Calculated properties

crystal; space group; method; ΔH_f [eV per atom]
ordered W₀.₇₅Mo₀.₂₅Ge₀.₂₅Si₁.₇₅; P4mm, tetragonal; DFT (r2SCAN); -0.30